formula & space group & system & theory & remark & result \\
\hline
InAg₂Sb & Pmmm & - & DFT-LDA & doubtful: it relaxed to a cell whose proportions differ from the given one's by over 8% & electronic density of states near the Fermi level (within about 0.2 eV) 0.310 states/eV per atom; mean carrier speed at the Fermi energy 9.130 10⁵ m/s \\
SrPdPt2O6 & Cmmm & +4.5% biaxial strain in the (100) plane, other dimensions held & SCAN & - & electronic density of states near the Fermi level (within about 0.2 eV) 0.183 states/eV per atom \\
fluorite-type CoSi₂ & - & - & OFR2 & - & electronic density of states near the Fermi level (within about 0.2 eV) 0.341 states/eV per atom; mean carrier speed at the Fermi energy 7.508 10⁵ m/s \\
Ni₂AuIn & P4/mmm & - & LDA+SOC & doubtful: the average over energy may be far from the value at the Fermi level itself, and can even change the other way & electronic density of states near the Fermi level (within about 0.2 eV) 0.325 states/eV per atom \\
SrPd₂GaP & I4mm & - & r2SCAN meta-GGA & - & electronic density of states near the Fermi level (within about 0.2 eV) 0.529 states/eV per atom \\
ScAg₂Sb & P4/mmm & - & OFR2 & - & electronic density of states near the Fermi level (within about 0.2 eV) 0.320 states/eV per atom; mean carrier speed at the Fermi energy 5.407 10⁵ m/s \\
BaPdAlSi₂ & I4mm & - & r2SCAN meta-GGA & - & electronic density of states near the Fermi level (within about 0.2 eV) 0.325 states/eV per atom; unscreened plasma energy averaged over polarisation directions 4.483 eV; in-plane Drude plasma frequency 4.460 eV; c-axis unscreened plasma energy 4.528 eV; orientation-averaged ρλ product 18.44 10⁻¹⁶ Ω m²; ρ0λ within the basal plane 18.85 10⁻¹⁶ Ω m² \\
RuPdSi₂ & P4/mmm & - & SG4 & - & electronic density of states near the Fermi level (within about 0.2 eV) 0.424 states/eV per atom; mean carrier speed at the Fermi energy 5.324 10⁵ m/s; unscreened plasma energy averaged over polarisation directions 5.622 eV; in-plane Drude plasma frequency 5.648 eV; c-axis unscreened plasma energy 5.569 eV; orientation-averaged ρλ product 11.28 10⁻¹⁶ Ω m² \\
HfPtGe & P-62m & - & r2SCAN meta-GGA & - & electronic density of states near the Fermi level (within about 0.2 eV) 0.324 states/eV per atom; relative energy vs. the F4̄3m polymorph 156.1 meV atom⁻¹ \\
HfZr₂Se₃Te₃ & P3m1 & under an applied pressure of 3 GPa & MS-PBEl & - & electronic density of states near the Fermi level (within about 0.2 eV) 0.249 states/eV per atom \\
Sn₈GeSi & I4̄ & - & r2SCAN+SOC & - & electronic density of states near the Fermi level (within about 0.2 eV) 0.015 states/eV per atom \\
CaZn₂Ga₄ & I4/mmm & - & HSE06 hybrid DFT & - & electronic density of states near the Fermi level (within about 0.2 eV) 0.263 states/eV per atom \\